Simulation summary

formula  symmetry  theory  result
Mn2NbV3O12  C2/m  r²SCAN+U  first-neighbor distance r(V–O) 1.67 Å; first-neighbor distance r(Nb–O) 1.82 Å; first-neighbor distance r(Mn–O) 2.06 Å
La3PdGe3  C2/m  r2SCAN  nearest-neighbour Ge–Ge distance 2.50 Å; first-neighbor distance r(Pd–Ge) 2.58 Å; first-neighbor distance r(La–Ge) 3.08 Å
NbTcSe4  Cm  r²SCAN+rVV10  first-neighbor distance r(Tc–Se) 2.50 Å; first-neighbor distance r(Nb–Se) 2.54 Å
CsAgPmCl5  C2/c  r²SCAN+rVV10  first-neighbor distance r(Ag–Cl) 2.59 Å; first-neighbor distance r(Pm–Cl) 2.70 Å; first-neighbor distance r(Cs–Cl) 3.39 Å
K6MnF8  Fm-3m  r²SCAN+U  first-neighbor distance r(Mn–F) 2.15 Å; first-neighbor distance r(K–F) 2.62 Å
Ag2Te3S  Cc  r²SCAN+rVV10  first-neighbor distance r(Te–S) 2.42 Å; first-neighbor distance r(Ag–S) 2.50 Å; first-neighbor distance r(Ag–Te) 2.74 Å
Ba8Bi5Se  I-4  r²SCAN+rVV10  first-neighbor distance r(Ba–Se) 3.40 Å; first-neighbor distance r(Ba–Bi) 3.50 Å
Sr3Mn2N4  Pnna  r2SCAN  first-neighbor distance r(Mn–N) 1.82 Å; first-neighbor distance r(Sr–N) 2.54 Å
RbKCaCl4  I4mm  r²SCAN+rVV10  first-neighbor distance r(Ca–Cl) 2.64 Å; first-neighbor distance r(K–Cl) 3.07 Å; first-neighbor distance r(Rb–Cl) 3.12 Å
TiWMnFe  F-43m  r2SCAN  first-neighbor distance r(Ti–Fe) 2.57 Å; first-neighbor distance r(Ti–Mn) 2.57 Å; first-neighbor distance r(W–Mn) 2.57 Å
ScTaC  Pmmn  r2SCAN  first-neighbor distance r(Ta–C) 2.18 Å; first-neighbor distance r(Sc–C) 2.25 Å
Sc5Ru3  P63/mcm  r2SCAN  first-neighbor distance r(Sc–Ru) 2.65 Å
Ba2Au6GaBi  C2/m  r2SCAN  first-neighbor distance r(Au–Ga) 2.55 Å; first-neighbor distance r(Au–Bi) 2.94 Å; first-neighbor distance r(Ba–Au) 3.38 Å
LaP2  P21/c  r2SCAN  nearest-neighbour P–P distance 2.21 Å; first-neighbor distance r(La–P) 2.98 Å
Zr4C2SeS  P-6m2  r2SCAN  first-neighbor distance r(Zr–C) 2.33 Å; first-neighbor distance r(Zr–S) 2.70 Å; first-neighbor distance r(Zr–Se) 2.79 Å
TlNbH2Cl8  P-1  r²SCAN+rVV10  first-neighbor distance r(H–Cl) 1.30 Å; first-neighbor distance r(Nb–Cl) 2.35 Å; first-neighbor distance r(Tl–Cl) 3.27 Å
La5PtSb2  Pbam  r²SCAN+rVV10  first-neighbor distance r(La–Pt) 2.89 Å; first-neighbor distance r(La–Sb) 3.31 Å
HfTa2Mn9  R-3m  r2SCAN  nearest-neighbour Mn–Mn distance 2.42 Å; first-neighbor distance r(Ta–Mn) 2.83 Å; first-neighbor distance r(Hf–Mn) 2.88 Å
Y4Ge7  C2221  r2SCAN  nearest-neighbour Ge–Ge distance 2.45 Å; first-neighbor distance r(Y–Ge) 2.97 Å
PrSBr  P21/c  r²SCAN+rVV10  first-neighbor distance r(Pr–S) 2.82 Å; first-neighbor distance r(Pr–Br) 3.02 Å
SrCaZn2  Pmc21  r2SCAN  nearest-neighbour Zn–Zn distance 2.55 Å; first-neighbor distance r(Ca–Zn) 3.15 Å; first-neighbor distance r(Sr–Zn) 3.29 Å
Hf4TiIn3  P4/mmm  r2SCAN  first-neighbor distance r(Hf–Ti) 3.01 Å; nearest-neighbour Hf–Hf distance 3.08 Å; nearest-neighbour In–In distance 3.08 Å
Sr2RhIr3  R-3m  r2SCAN  nearest-neighbour Ir–Ir distance 2.69 Å; first-neighbor distance r(Rh–Ir) 2.75 Å; first-neighbor distance r(Sr–Rh) 3.16 Å
CaCo4Sn4Ge2  I-42m  r2SCAN  first-neighbor distance r(Co–Ge) 2.44 Å; first-neighbor distance r(Co–Sn) 2.48 Å; first-neighbor distance r(Ca–Co) 2.99 Å